Within r2SCAN+D3(BJ), rhombohedral Bi₄Se₃ (R-3m, #166) is found to have a volume of 30.8 Å³ per atom. Within DFT (PBEsol), rhombohedral K₄HgP₂ (R-3m, #166) (under biaxial strain of +1% in the (11-20) plane) is found to have a mean electron mass of 0.29 electron masses. orthorhombic Pd₄Cu₃Ga (Cmmm, #65) (Cmmm-ordered, unlike-pair fraction 33%) was studied in DFT-LDA, where its density of states within about 0.4 eV of the Fermi level equals 0.260 states/eV per atom. Within DFT (PBEsol), W6Mo3Cr3C7N5 (P1) is found to have a density of states within about 0.4 eV of the Fermi level of 0.326 states/eV per atom. Within r2SCAN meta-GGA, Lu2C (R-3m) is found to have a bulk modulus of 78 GPa. Within revTPSS, trigonal TaNbN₂ (P-3m1, #164) is found to have a volume of 10.8 Å³ per atom. cubic Ba₂LuWO₆ (Fm-3m, #225) was studied in r2SCAN meta-GGA, where its volume equals 14.5 Å³ per atom. Within HSE06 hybrid DFT, ErCoC (P42/mmc) is found to have a calculated band gap of 0.00 eV. Within r2SCAN meta-GGA, rhombohedral Nb₆Fe₇ (R-3m, #166) (same cell size and shape as Nb₆V₇) is found to have a mean distance to the nearest neighbour of 2.640 Å and a mean distance from the Fe site to its first shell of neighbours of 2.741 Å. Cd2Zn3Se3Te2 (R3m) was studied in M06, where its calculated smallest direct gap equals 1.216 eV. CrB-type zirconium monosilicide was studied in DFT (PBEsol), where its calculated band gap equals 0.00 eV. Measurements on ZrSi (B27, Pnma) find a band gap of 0 eV (metallic, no gap). monoclinic TiRu₂Al₅ (Cm, #8) was studied in HSE06 hybrid DFT, where its volume equals 14.9 Å³ per atom. rhombohedral Mg₄ZnS₅ (R3m, #160) (+1.5% strain along [11-20], no Poisson relaxation) was studied in DFT (PBEsol), where its mean electron mass equals 0.23 electron masses. Within r2SCAN meta-GGA, cubic Rb₂PdH₆ (Fm-3m, #225) (under biaxial strain of -0.5% in the (001) plane) is found to have a volume of 17.1 Å³ per atom. Within r2SCAN meta-GGA, rhombohedral BaAl₂PbO₆ (R-3, #148) is found to have a hole mass (harmonic mean over directions) of 1.601 m_e. Within DFT (PBEsol), trigonal Rb₂NaMnH₆ (P-3m1, #164) is found to have a volume of 17.2 Å³ per atom.